When the reaction O-H* + RuCp2 → O-Ru(C5H5)* + CpH (RuCp2 = bis(cyclopentadienyl)ruthenium) at a full inhibitor layer of bis(dimethylamino)dimethylsilane (bound by SiMe2(NMe2)2 + H* → SiC4H12N* + C2H7N; 2.1 per nm²) on OH-terminated amorphous SiO2 (4.1 OH nm⁻²) (at a gas pressure of 10 Pa, in a 1.45 nm² simulation cell) is calculated with transition-state theory on ωB97M-V//r2SCAN+rVV10 (remark: not checked against measurements; an unconfirmed saddle; one patch of a glass that a learned potential made; the slab has a lower form; with estimated vibrations), the E_a(from adsorbed state, 250 °C) in the Arrhenius rate law is 2.55 eV, the log10[k(250 °C)/s⁻¹] for the adsorbed precursor state reacting is -13.0, the log k_b (base 10, backward reaction, s⁻¹) at 250 °C is 6.1 and the log10 of the probability of reaction per gas-surface collision at 250 °C is -22.5.